We ran rev-vdW-DF2//r2SCAN+rVV10 on the removal of one surface atom as TiCl4(g) on SrTiO₃(001) (tetragonal, TiO₂-terminated), starting from the bare surface, with 7.4 O per square nanometre exchanged for 2 Cl apiece (1.21 nm^2 surface supercell) (remark: not checked against measurements; a rebuilt layer, which a real surface needn't reach; an upper bound) and found that its lowest removal energy found among the sites, with any ligands supplied by the surface is 1.58 eV.
When an O atom (bonded to 2 In and 1 Ga at 1.89 to 2.11 Å) in non-crystalline In-Ga oxide of metal composition In:Ga = 1:2 (defect-free quenched configuration #3) is calculated with r2SCAN with semicore states (remark: such values missed their lab check; a learned potential made the glass), the C_Q (e²qQ/h) of ¹⁷O is 3.23 MHz.
When Zr-site-substituted BaZrO₃ in the perovskite structure (2 Hf per 8 f.u.) (one quasi-random cell, stress-free, space group Cmcm) is calculated with r2SCAN+rVV10 (remark: not checked against measurements; its symmetry isn't settled), the normalised weight w_O at the valence band edge is 0.99, the Zr-projected weight of the conduction band edge is 0.78, the Hf-projected weight of the conduction band edge is 0.11 and the Ba-projected weight of the conduction band edge is 0.07.
We ran DD-r2SCAN on a pair made of O-site C and an O-site vacancy (CO–VO) in β-Ga₂O₃ [C2/m] (on O bonded to 4 Ga at 2.01 Å on average and O bonded to 3 Ga at 1.87 Å on average, magnetization 1 μB per cell at charge -1 and 0 μB per cell at charge -2, not the lowest-energy form at charge -1) (remark: one charge is never the lowest (negative U)) and found that its mass-weighted displacement ΔQ between charge states -1 and -2 is 2.43 amu^½ Å and its maximum atomic displacement between charge states -1 and -2 is 0.17 Å.
When the silylation channel of the gas-phase NiCl₂ + SiHCl₃ reaction leading to Ni(SiCl₃)Cl + HCl is calculated with r2SCAN-D4//ωB97X-D3(BJ) (remark: not checked against measurements; an atom bridges the metal and another atom in the product), the heat of reaction ΔH at 298 K is 78.3 kJ mol⁻¹.
When thermal ALD of CuAl2 on Al/Cu-terminated θ-CuAl2(101) from [Cu(iPr-amd)]2, then Al(CH3)2Cl, then H2 (doses: 10 Pa for 2 s then 100 Pa for 10 s then 100 Pa for 10 s, with 5 s purges, iPr-amd: N,N'-diisopropylacetamidinate) is calculated with a mean-field microkinetic model on rev-vdW-DF2 (worse than guessing on published processes) (remark: this model missed its lab check; growth from the precursor alone may be false; the precursor already loosens a ligand as it lands; the model has no sink for the precursor's carbon, so any that stays limits growth; saturation is unsure, as dense layers rebuild the surface; self-limited growth, off the film's composition, with solid AlN favoured; the amount may depend on the film's assumed reach), the net number of Al atoms deposited per unit area per cycle at 300 °C is 0.70 atoms/nm² and the net number of Cu atoms deposited per unit area per cycle at 300 °C is 3.0 atoms/nm².
We ran r2SCAN+rVV10 on the band of the symmetric N-H stretch of hydrogen-bonded NH2 bonded to Si (one mode per cell) at the reacting site after the step N-H* + SiMe3(NMe2) → N-SiMe3* + HNMe2 on amorphous Si₃N₄ with 4.3 NH₂/nm² and 4.3 NH/nm² (supercell cross-section 1.2 nm²) (remark: one small patch, and a learned potential made the glass; the product may have lower forms) and found that its average interatomic distance in the bonds that stretch is 1.013 Å, its bond-parallel Cartesian force constant k∥ between the two bonded atoms is 40.6 eV/Å² and its H···N H-bond distance is 2.06 Å.
We ran G0W0@ωB97X-D3(BJ)//ωB97X-D3(BJ) on gaseous Ga(OEt)3 (name: triethoxogallium) (remark: not checked against measurements) and found that its ionisation energy of occupied level 14, counted from the highest, degenerate levels grouped is 23.8 eV, its ionisation energy of occupied level 15, counted from the highest, degenerate levels grouped is 23.9 eV, its ionisation energy of occupied level 16, counted from the highest, degenerate levels grouped is 26.4 eV, its ionisation energy of occupied level 17, counted from the highest, degenerate levels grouped is 26.6 eV and its ionisation energy of occupied level 18, counted from the highest, degenerate levels grouped is 30.5 eV.
When SiClI₃(ads) → SiI₃(ads) + Cl(ads) on hexagonal MoSi₂(101̄1) (Si termination) is calculated with harmonic transition-state theory on rev-vdW-DF2 (remark: this method missed its lab check on barriers; the surface itself rearranges), the lg(k_fwd/s⁻¹) at 200 °C is 4.2, the lg(k_fwd/s⁻¹) at 300 °C is 5.8, the lg(k_fwd/s⁻¹) at 400 °C is 6.9 and the log10 of the fraction of gas-phase collisions with the surface that lead to reaction at 300 °C is -5.8.
When an O atom (bonded to 2 In and 2 Zn at 1.97 to 2.25 Å) in amorphous In-Zn oxide (In:Zn = 1:5) (defect-free, quenched sample 5) is calculated with r2SCAN with semicore states (remark: such values missed their lab check; a learned potential made the glass), the C_Q (e²qQ/h) of ¹⁷O is 0.90 MHz.
When N on O's site near the interface of amorphous HfO2 on amorphous InGaZn4O7 (0.8 Å into the amorphous InGaZn4O7 from interface 2, at a site bonded to 1 Hf + 1 In + 2 Zn) is calculated with HSE06 (remark: one site in one model), the net magnetic moment (spin only) in charge state +3 is 0.00 μ_B, the nearest-neighbor distance of the N atom, to O, charge state +3 is 1.412 Å and the IAO atomic charge of N for the defect in charge state +3 is -0.25 e.
When Ge on Si's site next to a vacancy of C in 4H-SiC [P63mc] (in its lowest form at each charge) is calculated with DD-r2SCAN (remark: not checked against measurements), the lowest principal elastic dipole moment at charge +2 and EF = Ev (positive sign: defect expands the lattice) is -1.1 eV, the elastic dipole P_mid (intermediate eigenvalue, positive for outward expansion of the crystal), charge +2, EF = VBM is 3.2 eV and the maximum eigenvalue of the elastic dipole tensor Pij for q = +2 and EF = E_VBM (positive = expansive) is 6.4 eV.
We ran r2SCAN on CoAl [Pm3̄m] (sheared along [100] on (001), cell otherwise free to relax) (remark: run without spin, though a magnetic state lies lower at the highest stress) and found that its change in volume when sheared to 1.4% strain is 0.0 %, its change in volume when sheared to 3.5% strain is 0.1 %, its change in volume when sheared to 7% strain is 0.4 %, its change in volume when sheared to 10.5% strain is 0.9 %, its change in volume when sheared to 14% strain is 1.6 % and its change in volume when sheared to 17.5% strain is 2.4 %.
We ran r2SCAN on interstitial S in Ti [P63/mmc] (most stable site, S next to 6 Ti, S taken from S2 gas) (remark: not checked against measurements) and found that its E_sol (no ZPE) is -2.67 eV and its dissolution energy including zero-point vibrational energy is -2.62 eV.
When a B interstitial (Bᵢ) in AlSb is calculated with DD-RSH-CAM, the shortest B–Al bond length, q = -2 is 2.09 Å.
We ran ωB97M-V//ωB97X-D3(BJ) on dissociative electron attachment to gas-phase Cr(CO)₅(OH₂) producing Cr(CO)₅⁻ and H₂O (remark: not checked against measurements) and found that its thermochemical onset at 0 K is -1.17 eV.
When a single Ti adatom on monolayer MoSe2 is calculated with rev-vdW-DF2 (remark: the same calculation in r2SCAN+rVV10 missed its lab check on metal adatoms; a closer site of lower spin may have been missed), the E_ads (vs. isolated atom, negative = bound) is -2.187 eV.
We ran RPBE on r2SCAN geometries on Ge in solid solution in ZrSi₂ [Cmcm] (Δμi ≤ 0 and vacancy E_f ≥ 0 as the only bounds on the rich limits, no limits from other compounds) (remark: the same calculation in r2SCAN missed its lab check) and found that its equilibrium Ea for Si-vacancy-assisted diffusion from the ground-state site, Zr-rich is 1.06 eV and its equilibrium Ea for Si-vacancy-assisted diffusion from the ground-state site, Si-rich is 1.89 eV.
We ran r2SCAN on Tl-doped GaAs (F-43m, 3.4×10²⁰ cm⁻³, 1.56% of Ga sites substituted) (neutral dopants in a periodic supercell, undoped r2SCAN lattice parameters) and found that its direction-averaged linear strain of the lattice at zero stress is 0.157 % and its dopant-induced linear strain normalized to dopant density is 4.56 Å^3.
We ran PBEsol on r2SCAN geometries on substitutional V on the W site in amorphous W₃₉Si₂₃N₃₈ (unweighted average over sites) (remark: not checked against measurements; a learned potential made the glass) and found that its energy of substitution with V and W chemical potentials taken from the bulk elements is -1.04 eV.
When the elementary step Si₃H₈* → SiH₃SiHSiH₃* + H* on the Si termination of NiSi₂(111) at 8.7 nm⁻² Cl precoverage (cell cross-section 1.15 nm^2) is calculated with RPBE//rev-vdW-DF2 (remark: not checked against measurements; the surface itself rearranges), the reaction energy relative to isolated adsorbed species, without coadsorbate interactions is 1.77 eV.
We ran harmonic transition-state theory on r2SCAN+rVV10//rev-vdW-DF2 on the reaction Ni(EtCp)2* → Ni(cyclo[C(CHCH3)CHCHCHCH])(EtCp)* + H* on Al/Ni-terminated NiAl(110) precovered with 1.8 CH3CH(CH2)CH3 per nm² (cell cross-section 1.64 nm^2) (remark: the same calculation in rev-vdW-DF2 missed its lab check on clean surfaces' barriers; may be too fast, as any rise to the separated fragments isn't counted) and found that its lg(k_fwd/s⁻¹) at 200 °C is 5.8, its lg(k_fwd/s⁻¹) at 300 °C is 7.1 and its lg(k_fwd/s⁻¹) at 400 °C is 8.0.
We ran HSE06 on Pt on C's site in C [Fd-3m] (charge -1, spin 3/2, about Td symmetry, nucleus: C with 4 C at 1.49 to 1.56 Å, 2.59 Å from the atom with the most spin, mean of 12 alike) and found that its carbon-13 contact hyperfine coupling is -1.70 MHz, its dipolar part of the ¹³C hyperfine interaction, (A∥ − A_iso)/2 is 0.46 MHz, its Voronoi spin population of the atom is 0.016 electrons, its atomic s spin population ρs (PAW sphere) is -0.001 electrons and its spin-up minus spin-down p occupation in the atom's PAW sphere is -0.008 electrons.
We ran r2SCAN on HSE06 geometries on a pair made of O-site F and Mg-site Sc (FO–ScMg) in MgO (charge +1, spin 1/2, about C2v symmetry, nucleus: F with 5 Mg at 2.08 to 2.24 Å and 1 Sc at 2.26 Å, part of the defect, 2.26 Å from the atom with the most spin) (remark: in a test radical the isotropic part was over 25% off the all-electron value) and found that its Fermi contact hyperfine constant for ¹⁹F is 47.2 MHz and its anisotropic ¹⁹F hyperfine constant b (A∥ = a + 2b) is 32.0 MHz.
When InN [P6₃mc] (wurtzite phase, under uniaxial tensile stress in the [0001] direction) is calculated with r2SCAN, the true axial stress σt under 15% tensile strain is 24.8 GPa, the true axial stress σt under 16.3% tensile strain is 25.0 GPa, the true axial stress σt under 16.9% tensile strain is 25.0 GPa, the true axial stress σt under 17.5% tensile strain is 24.7 GPa, the true axial stress σt under 18.1% tensile strain is 24.4 GPa and the true axial stress σt under 18.8% tensile strain is 23.8 GPa.
When an ordered monolayer of the amine C8H19N (R-NH2 → RNH2*, R = octyl) on bare WC(0001), ending in W (molecules packed at 3.9 per nm², 2 to a cell) is calculated with BEEF-vdW on rev-vdW-DF2 geometries (remark: this kind of calculation missed its lab check; such changes were mostly too negative), the change in work function after coating (Δφ) is -2.50 eV.
We ran rev-vdW-DF2 on CoCl* on CoSi₂(111) (Si-terminated) with 9.0 Cl per nm² pre-adsorbed (cell cross-section 1.12 nm^2) (remark: the surface itself rearranges; the layer rearranges into a higher form than its reference, and a lower one may exist; may include a further rebuilding of the surface) and found that its d(Co_ads–Si_surf), shortest is 2.25 Å, its minimum Co(ads)-Co(surf) bond distance is 2.61 Å and its d_Co–Cl of the adsorbed species is 2.10 Å.
When iridium (100) substrate carrying an adsorbed layer of atomic hydrogen (cell cross-section 1.19 nm^2) is calculated with RPBE//rev-vdW-DF2, the ΔEf per adsorbate at 0.8 nm^-2 vs. H₂(g), mean is -0.51 eV, the ΔEf per adsorbate at 2.5 nm^-2 vs. H₂(g), mean is -0.51 eV, the ΔEf per adsorbate at 5.0 nm^-2 vs. H₂(g), mean is -0.52 eV, the ΔEf per adsorbate at 7.6 nm^-2 vs. H₂(g), mean is -0.52 eV, the ΔEf per adsorbate at 10.1 nm^-2 vs. H₂(g), mean is -0.53 eV and the ΔEf per adsorbate at 13.4 nm^-2 vs. H₂(g), mean is -0.54 eV.
We ran one-shot HSE06 on r2SCAN+rVV10 orbitals and geometries on a free-standing (001) slab of monoclinic (P21/c) Hf₀.₅Zr₀.₅O₂ with 6 cation layers (Hf and Zr in alternate planes, 2×1 cell, bare, doped with 1 N for O and 1 F for O per 53 Å² cell, dopants in the second cation layer at the face with the lower vacuum level before doping) (remark: the same calculation in r2SCAN+rVV10 missed its lab check) and found that its energy of segregation from the center of the slab (negative if exothermic) is -0.011 eV per N.
When Br adsorbed on clean Rh(111), coverage 12.1 nm⁻² (0.75 nm^2 surface supercell) is calculated with rev-vdW-DF2//r2SCAN+rVV10 (remark: a rebuilt layer, which a real surface needn't reach; r2SCAN+rVV10 missed its lab check on level shifts; r2SCAN+rVV10's magnetism here may be an artefact), the Φ is 6.49 eV and the work function change relative to the unmodified surface is 1.05 eV.
We ran HSE06 on Sn on Zn's site near the interface of amorphous Al2O3 on amorphous InGaZn4O7 (2.7 Å into the amorphous InGaZn4O7 from interface 2, at a site bonded to 4 O) (remark: one site in one model; a metastable level; the glass itself may hold the carrier; not converged with the cell's size; this method missed its lab check; includes rebonding) and found that its unrelaxed trap level (+1 → 0, initial-state geometry) above the valence band top of amorphous InGaZn₄O₇ is 2.61 eV, its E_relax after vertical transition (+1 → 0) is 1.09 eV, its unrelaxed trap level (0 → +1, initial-state geometry) above the valence band top of amorphous InGaZn₄O₇ is 0.48 eV, its E_relax after vertical transition (0 → +1) is 1.04 eV and its mass-weighted displacement ΔQ between charge states +1 and 0 is 4.8 amu^½ Å.
When Pd [Fm-3m] (in tension along [100], other stresses relaxed) is calculated with r2SCAN (remark: a lower, probably false magnetic state was set aside; past the first instability in r2SCAN), the lowest phonon frequency at 7.5% tensile strain (small-supercell wavevectors, translational modes excluded, negative if imaginary) is 2.20 THz, the lowest phonon frequency at 10% tensile strain (small-supercell wavevectors, translational modes excluded, negative if imaginary) is 1.96 THz, the lowest phonon frequency at 12.5% tensile strain (small-supercell wavevectors, translational modes excluded, negative if imaginary) is 1.66 THz, the lowest phonon frequency at 20% tensile strain (small-supercell wavevectors, translational modes excluded, negative if imaginary) is -0.93 THz and the lowest phonon frequency at 30% tensile strain (small-supercell wavevectors, translational modes excluded, negative if imaginary) is -3.11 THz.